DFT results

formula	symmetry	case	theory	net magnetic moment μ [μB/atom]
orthorhombic ZrTiV2O8	C222, #21	-0.5% uniaxial strain along [100]	GGA-PBEsol	0.16